First-principles data

AuInSn (R$\bar{3}$m), (0001) surface, 15.3 Å thick film by DFT-PBEsol → surface energy 0.49 J/m²
wurtzite gallium monophosphide (P6$_{3}$mc), (11$\bar{2}$0) surface, 7.7 Å thick film by DFT-PBEsol → surface energy 0.77 J/m² [lab value: GaP (zinc-blende, F-43m): surface energy 1.9 J/m² ((110) face)]
PbSnTe2 (P4/mmm), (110) surface, 16.2 Å film by RPBE (remark: doubtful: it includes the strain energy of another functional's geometry) → surface energy -0.04 J/m²
C54 titanium disilicide, (010) surface, 10.2 Å thick film by r2SCAN+D3(BJ) → surface energy 2.42 J/m²
AlTaO4 (Pbcn), (010) surface, 5.6 Å film by DFT-PBE (remark: doubtful: it includes the strain energy of another functional's geometry) → surface energy 0.76 J/m²
Ba$_{2}$S$_{3}$ (I4$_{1}$md), (110) surface, 6.2 Å thick film by DFT-PBEsol → surface energy 0.52 J/m²
GeSiN2O (Cc), (010) surface, 5.6 Å film by DFT (LDA) (remark: doubtful: it includes the strain energy of another functional's geometry) → surface energy 2.12 J/m²
Th$_{2}$Ag (I4/mcm), (101) surface, 4.5 Å thick film by DFT-r2SCAN → surface energy 1.23 J/m²
PtCuAl$_{4}$ (I422), (100) surface, 6.0 Å thick film by PET-OMAD-S (machine-learned potential) → surface energy 1.48 J/m²
Y2C electride (R-3m), (11-20) surface, 7.2 Å film by DFT-PBE → surface energy 1.23 J/m²
palladium monosilicide (P2$_{1}$3), (001) surface, 9.8 Å thick film by DFT-PBEsol (remark: doubtful: it includes the strain energy of another functional's geometry) → surface energy 0.84 J/m²
LiGe (I4$_{1}$/a), (110) surface, 3.5 Å thick film by DFT-PBEsol (remark: doubtful: it includes the strain energy of another functional's geometry) → surface energy 0.69 J/m²
epsilon-FeSi-type nickel monosilicide, (001) surface, 11.2 Å thick film by DFT-r2SCAN → surface energy 0.88 J/m²
ScInGa$_{2}$O$_{6}$ (P$\bar{3}$m1), (10$\bar{1}$0) surface, 11.5 Å thick film by DFT-PBE (remark: doubtful: it includes the strain energy of another functional's geometry) → surface energy 0.85 J/m²
NbSi2C3 (P3m1), (11-20) surface, 6.3 Å film by MACE-MPA-0 (machine-learned potential) → surface energy 2.00 J/m²
MgHf$_{2}$N$_{3}$I (P4/mmm), (110) surface, 11.2 Å thick film by PET-OMat-S (machine-learned potential) → surface energy 0.48 J/m²